First-principles data

compound & space group & system & functional & remark & result \\
\hline
aluminum nitride (AlN) & - & Sb atom occupying a N lattice site, charge -1, spin 1/2, about Cs symmetry, nucleus: Al with 4 N at 1.86 to 1.90 Å, 4.92 Å from the atom with the most spin, mean of 2 alike & DD-PBE0 on HSE06 geometries & the sign means little, as η is near 1 & quadrupole coupling eQVzz/h of ²⁷Al -2.41 MHz \\
rearranged form of bare monoclinic HfO2(001), then modified (O replaced by S: 0.9 per nm²) & - & recoil ejection of Hf from the surface, kick along the outward normal to the Hf atom, which has 5 Hf-O and 1 Hf-S bonds to the surface and lies 0.88 Å below the highest atom, 1.06 nm² cell at 0 K & r2SCAN & not checked against measurements & frozen-atom removal energy (to take neutral Hf far away with every atom frozen) 23.19 eV \\
initially bare Nb(110), after adsorbing 13.0 H per nm² & - & 0.92 nm² cell & r2SCAN+rVV10 & - & mean Bader charge (added H bonded to 3 Nb) -0.58 e; mean H-Nb bond length (added H bonded to 3 Nb) 2.028 Å \\
lutetium monosilicide (LuSi) & No. 63 & Lu self-interstitial & r2SCAN & this method missed its lab check on diffusion in compounds; its lowest form is Lu on Si's site plus Si interstitial & saddle-point energy relative to the unreconstructed defect (along b) 1.62 eV \\
wet step in which aqueous H$_2$PO$_4$⁻ breaks the Sn-O bond of Sn(CH$_3$)(OH)$_2$-OSn(OH)$_2$CH$_3$ (tin-oxo resist cluster model) & - & pathway with the entering group first bound to the metal, at 1 M etchant with 3 more explicit waters & ωB97M-V/SMD//B3LYP-D4 & this method missed its lab check; no saddle was found, so a constrained structure stands in for it; includes the metal's uptake of water; the metal may hold too few waters; forms with a further bridge, which can be much lower, were left out & electronic energy of the third transition state relative to the separated reactants (Sn-O forms and Sn-O breaks) -88.7 kJ/mol \\
(benzene)(1,3-cyclohexadiene)ruthenium adsorbed on bare β-Mo2N(001) & - & molecular adsorption, coverage 0.69 nm⁻² & r2SCAN+rVV10 & partly dissociated, with a bond stretched by over 18%; the surface is metastable, as it has a lower form & work function change on adsorption -0.38 eV \\
luzonite Ga$_{0.75}$Al$_{0.25}$As & - & vanadium atom occupying an Al lattice site, ordered alloy & r2SCAN with HSE06 band edges & less sure for a partly filled d or f shell; this method missed its lab check & transition level above valence band (0/-1) 1.48 eV; transition level below conduction band (0/-1) 0.19 eV \\
non-crystalline In–Ga–Zn oxide with [In]:[Ga]:[Zn] = 10:1:1 & - & O atom (bonded to 3 In and 1 Zn; 2.77 Å from the defect) at interstitial H (charge -1; as H on metal; nearest metals Zn at 1.8 Å, In at 1.9 Å, In at 2.9 Å, In at 3.3 Å and In at 3.4 Å) & LAK on r2SCAN geometries & such values missed their lab check; a learned potential made the glass; the structure isn't a minimum in HSE06; usually not the lowest form at this charge; the sign means little, as η is near 1 & quadrupole coupling C_Q of ¹⁷O -1.82 MHz \\
amorphous Si$_3$N$_4$ surface with F and NH densities of 4.3 and 4.3 nm⁻², respectively & - & N atom (bonded to 2 C and Hf; one of 3 alike) of intact adsorbed Hf(NMe2)4, surface coverage 0.86 nm⁻² & r2SCAN on r2SCAN+rVV10 geometries & one small patch, and a learned potential made the glass; the surface is metastable, as it has a lower form & Bader charge of N (ground state) -1.30 e; Bader charge of N (with the core hole, counting its charge) -1.21 e; adsorbate's gain of Bader electrons with the core hole (which overstates the charge transfer) 0.10; range of the initial-state N 1s shifts over the like atoms (highest less lowest) 0.21 eV \\
amorphous Si$_{40}$O$_{70}$ (SiOₓ, x = 1.75) & - & reaction Si-O + HCl → Si-Cl + H-O of one molecule with one Si-O bond, for a single 1.65 Å bond selected for its low transition-state energy, attacked Si coordinated by 3 O and 1 Si, leaving O by 2 Si, Si–O–Si angle 135° & rev-vdW-DF2 on r2SCAN+rVV10 geometries & not checked against measurements; the glass is a bond-switching model & energy of the molecule beside the bond before it reacts (relative to the free gas and the empty glass) -0.23 eV \\
bare GaN (10$\bar{1}$0) substrate & - & surface N atom (bonded to H and 3 Ga; level with the adsorbate-free surface's top heavy atom) beside the adsorbed product of the step H2 → H* + H* (H2 dissociates at a bond to H), surface coverage 1.01 nm⁻² & PBEsol ΔSCF on r2SCAN+rVV10 geometries & its lab check passed, but had no case like this; the product may have lower forms & core-level N 1s binding energy (from the vacuum level of the adsorbate-free surface, calibrated to one measured line) 402.86 eV; core-level N 1s binding-energy shift (relative to the substrate's own line) 0.78 eV \\
dimer-reconstructed Si(100)-(2×1) surface with each dimer atom capped by one F & - & etch step F(g) → F (on the site's own Sn), with the surface's Si-Si parted, and Si-F formed, and Sn-F parted (the first reaction of F• near the Sn-Si back bond of (*Si)SnF3; once the site has reacted with 2 F2; Sn in place of the reacting Si atom), simulation cell with a 1.18 nm² cross-section parallel to the surface & rev-vdW-DF2//r2SCAN+rVV10 & not checked against measurements & reaction energy (from the separated reactants to the product) -3.80 eV \\
non-crystalline In–Ga–Zn oxide with [In]:[Ga]:[Zn] = 3:1:1 & - & O atom (of a hydroxyl; neighbours Ga at 1.93 Å (which has 5 O), Ga at 2.11 Å (6 O), In at 2.62 Å (6 O); H at 0.982 Å; 0.98 Å from the defect) at interstitial H (charge +1; as a hydroxyl; nearest metals Ga at 2.4 Å, In at 2.6 Å, Ga at 2.6 Å, In at 2.9 Å and In at 2.9 Å) & r2SCAN & not checked against measurements; a learned potential made the glass; without the cell's charged background, about 0.2 eV higher per unit of positive charge; with the core hole its sign may differ & initial-state O 1s binding-energy shift (relative to its element's mean in the defect-free film) 0.40 eV; initial-state O 1s binding-energy shift (relative to the same atom without the defect) 1.18 eV \\
NiSi2 & Fm-3m & Re on Ni's site & optB86b-vdW on r2SCAN geometries & not checked against measurements & solution energy (against bulk Re and bulk Ni) 0.74 eV \\
amorphous oxide of Ga and Zn in the atomic ratio 1:1 & - & O atom (bonded to 2 Ga and 1 Zn; 3.24 Å from the defect) at interstitial H (charge -1; as a hydroxyl; nearest metals Zn at 2.2 Å, Zn at 2.5 Å, Ga at 2.7 Å, Ga at 2.8 Å and Ga at 3.0 Å) & r2SCAN & such values missed their lab check; a learned potential made the glass; metals trap two of the electrons; the sign means little, as η is near 1 & quadrupole coupling C_Q of ¹⁷O 3.37 MHz; field-gradient asymmetry η 0.96 \\
amorphous indium tantalum oxide (In:Ta = 5:1 in atomic ratio) with interstitial hydrogen & - & averaged over sites & HISS & a learned potential made the glass; not checked against measurements; single trapped electrons weren't searched, and may be lower in hybrids; some of its traps are shallow in r2SCAN, and may ionise in a larger cell & transition level below conduction band (+1/-1) -0.25 eV; transition level below conduction band (+1/-1, after any downhill hop at each charge) -0.28 eV \\
carbon (C) & No. 227 & C-site Sb at the (111) ISF, 0 charge state, its own carrier present, heavy-doping regime & HSE06 on r2SCAN geometries (VASP) & not checked against measurements; the cell has little or no gap & segregation energy (on the site nearest the fault plane, negative if bound) -0.567 eV \\
reaction of MoCl$_3$F with HF to form MoCl$_2$F$_2$ and HCl in the gas phase & - & - & transition-state theory with Eckart tunneling on PW6B95-D3(BJ)//ωB97X-D3(BJ) & the same calculation in ωB97M-V missed its lab check on rates & log10 of the rate constant in cm³ molecule⁻¹ s⁻¹ (100 °C, high-pressure limit) -19.6; log10 of the rate constant in cm³ molecule⁻¹ s⁻¹ (200 °C, high-pressure limit) -18.2; log10 of the rate constant in cm³ molecule⁻¹ s⁻¹ (300 °C, high-pressure limit) -17.2; log10 of the rate constant in cm³ molecule⁻¹ s⁻¹ (400 °C, high-pressure limit) -16.5 \\
the reaction H2O2* → OOH* + H* on Rh(111) precovered with 1.9 acac per nm² & - & 1.57 nm² cell, acac: acetylacetonate & RPBE//rev-vdW-DF2 & any barrier to entering the layer is left out; only an estimate, as no saddle converged; a reactant or product has no intact minimum; further bonds break past the saddle & energy of the transition state relative to the gas-phase reactant 0.61 eV \\
bare rutile SnO2(110) & - & ordered monolayer of the thiol C7H8S (R-SH → RS* + H*, R = benzyl, H* on a surface anion) & r2SCAN+rVV10 on rev-vdW-DF2 geometries & not checked against measurements; sensitive to the slab's thickness; a small difference, which magnifies errors & reaction energy per added molecule (on going from 2.33 to 3.11 per nm², negative if favourable) -2.0 eV; reaction energy per added molecule (on going from 3.11 to 4.66 per nm², negative if favourable) -0.7 eV \\
amorphous InGaZnO$_4$ slab bearing 6.9 OH per square nanometer of surface & - & band of the O-H stretch of OH bonded to Ga (one mode per cell) at the reacting site before the step O-H* + O-AlMe2* → (O)2AlMe* + CH4 (earlier: AlMe3 monomer binds at O-H and loses Me as CH4), cell covering 1.2 square nanometres & r2SCAN+rVV10 & one small patch, and a learned potential made the glass; noisy force constants & Cartesian force constant between the bond's two atoms (along the bond) 49.9 eV/Å² \\
amorphous In-Ga-Zn oxide (In:Ga:Zn = 1:2:1) & - & O atom (bonded to 1 In, 2 Ga and 1 Zn; to 2 Ga and 1 Zn without the defect; 2.49 Å from the defect) at interstitial H (charge -1; as H on metal; nearest metals In at 1.7 Å, Ga at 1.8 Å, Ga at 2.5 Å, Zn at 3.1 Å and Ga at 3.4 Å) & r2SCAN & such values missed their lab check; a learned potential made the glass; usually not the lowest form at this charge; includes a lasting rearrangement of the glass & quadrupole coupling C_Q of ¹⁷O -4.63 MHz; field-gradient asymmetry η 0.69 \\
amorphous Al$_2$O$_3$ bearing 7.2 OH groups per square nanometer & - & N atom (in C12H31MoN4; bonded to H, 2 C and Mo; donating an H bond to O) of reacted Mo(NtBu)2(NMe2)2 (turned into C12H31MoN4 (with H from the slab, on O)), surface coverage 0.45 nm⁻² & HSE06 ΔSCF on r2SCAN+rVV10 geometries & not checked against measurements; one small patch, and a learned potential made the glass; the surface is metastable, as it has a lower form; other products may be lower & core-level N 1s binding-energy shift (relative to N bonded to 2 C and Mo in gaseous Mo(NtBu)2(NMe2)2) 2.05 eV \\
the aqueous cleavage of the B-O bond of [BF3-OSiH3]⁻ (a cluster model of borosilicate glass) by acid hydrolysis with H3O⁺ & - & 3 further explicit waters, etchant at 1 mol/L, direct path with no adduct & r2SCAN-D4/SMD//B3LYP-D4 & this method missed its lab check & Gibbs energy barrier at 25 °C (largest rise from the reactants or any minimum reached first) 99.9 kJ/mol; log10 of the Eyring rate per bond in s⁻¹ (25 °C, 1 mol/L of etchant) -4.7 \\
zinc oxide (ZnO) & - & complex formed by an Ag atom occupying a Zn lattice site and a Zn vacancy, most stable configuration of each charge state & HSE06 & not checked against measurements & lowest principal value of the elastic dipole (positive if it expands the crystal) (charge -2, Fermi level at the valence band top) 2.7 eV; middle principal value of the elastic dipole (positive if it expands the crystal) (charge -2, Fermi level at the valence band top) 6.6 eV; highest principal value of the elastic dipole (positive if it expands the crystal) (charge -2, Fermi level at the valence band top) 9.1 eV \\
Ru$_2$Al$_3$ & No. 139 & Mo atom occupying a Ru lattice site & optB86b-vdW on r2SCAN geometries & not checked against measurements & solution energy (against bulk Mo and bulk Ru) 1.93 eV \\
cubic yttrium oxide & - & Al atom occupying an Y lattice site, charge +2, C2 symmetry, local vibrational mode: the 2nd highest of 2, mainly a stretch of O-Al & PBEsol at r2SCAN's lattice & its lab check passed, but had no case like this; may lie within the host's longitudinal optical band & harmonic wavenumber 599 cm-1 \\
reaction [Sb(OH)$_3$] + H$_4$SiO$_4$ ⇌ [Sb(H$_3$SiO$_4$)(OH)$_2$] + H$_2$O in aqueous solution & - & ligand, in any protonation state: silicate & LC-ωPBE-D3(BJ)/SMD//B3LYP-D4 with no outer waters & not checked against measurements, and ωB97M-V/SMD's mean absolute error on binding constants is 9.3 log units & log10 of the equilibrium constant at 25 °C 0.5 \\
bare Pt(111) & - & Si atom (in SiH; bonded to H, and to 3 Pt of the surface) of reacted SiH2I2 (split into SiH (on Pt), H (on Pt) and 2 × I (on Pt)), coverage 0.94 per nm² & r2SCAN ΔSCF on r2SCAN+rVV10 geometries & not checked against measurements; other products may be lower & core-level Si 2p3/2 binding-energy shift (relative to Si bonded to 2 H and 2 I in gaseous SiH2I2, after adding the adsorbate-free surface's work function) -2.63 eV; initial-state part of the Si 2p3/2 shift (relative to Si bonded to 2 H and 2 I in gaseous SiH2I2, after adding the adsorbate-free surface's work function) 0.28 eV; final-state (screening) part of the Si 2p3/2 shift (relative to Si bonded to 2 H and 2 I in gaseous SiH2I2, after adding the adsorbate-free surface's work function) -2.91 eV \\
C_i defect in an MIM stack, Ru(0001)/a-Al$_2$O$_3$/Ru(0001) & - & 1.1 Å from the outermost atomic plane of the electrode at interface 1, 10.5×10¹³ cm⁻² & HSE06 & one site in one model; run without spin & number of Bader electrons that the electrode gains from the defect -0.57; Bader charge of the C atom -0.64 e \\
non-crystalline In–Ga–Zn oxide with [In]:[Ga]:[Zn] = 1:4:1 & - & O atom (bonded to 1 In, 2 Ga and 1 Zn at 1.88 to 2.19 Å), defect-free quenched configuration #7 & HSE06 on r2SCAN geometries & such values missed their lab check; a learned potential made the glass & quadrupole coupling C_Q of ¹⁷O -3.06 MHz \\
niobium carbide (NbC) & No. 225 & Os in an interstitial position & RPBE on r2SCAN geometries & not checked against measurements; the ideal crystal is unstable in this method & solution energy (against bulk Os) 8.55 eV \\